{"compound": "tetragonal LaAg2Zn4 intermetallic", "space_group": "I4/mmm, No. 139", "method": "r²SCAN", "remark": "metallic, and in good metals electrons carry most of the heat", "electronic thermal conductivity by Wiedemann Franz at 300 K [W/(m K)]": 35, "bulk over shear modulus": 2.75, "longitudinal sound speed [km/s]": 3.94, "transverse sound speed [km/s]": 1.95, "mean sound speed [km/s]": 2.19, "Debye temperature [K]": 248, "minimum lattice thermal conductivity [W/(m K)]": 0.63}
{"compound": "tetragonal GdCo2B2 (gadolinium cobalt boride)", "space_group": "I4/mmm, No. 139", "method": "r²SCAN", "remark": "metallic, and in good metals electrons carry most of the heat", "electronic thermal conductivity by Wiedemann Franz at 300 K (PBEsol) [W/(m K)]": 56, "bulk over shear modulus": 1.39, "longitudinal sound speed [km/s]": 6.01, "transverse sound speed [km/s]": 3.64, "mean sound speed [km/s]": 4.02, "Debye temperature [K]": 523, "minimum lattice thermal conductivity [W/(m K)]": 1.4}